Simulation summary

LaLuO2 (R-3m, rhombohedral) by r²SCAN+rVV10 → elongation of the Wulff polyhedron 1.02, flatness of the equilibrium crystal shape 1, fraction of the Wulff shape covered by the predominant {hkl} family 50 %, mean surface energy of the equilibrium morphology 1.34 J/m2, energy of formation of a 5 nm nanocrystal -3.038 eV/atom, sphericity of the Wulff shape 0.92
yttrium carbodiimide (C2/m, monoclinic), F at an interstitial site (F_{i}) by r2SCAN → V(host + one F atom) − V(host) -1.9 Å3, ΔM_tot of the cell on adding one F atom 1 Bohr magnetons
Y2RhSi2 (C2/m, monoclinic), (20-1) surface plane by r²SCAN+rVV10 → WF 3.00 eV
Mn4Fe2Ga3 (P-3m1, trigonal), (0001) surface plane by RPBE → hydrogen adsorption energy calculated with the RPBE functional -0.28 eV, nitrogen adsorption energy calculated with the RPBE functional -0.54 eV, difference in energy of adsorption (H minus N) at the GGA-RPBE level 0.26 eV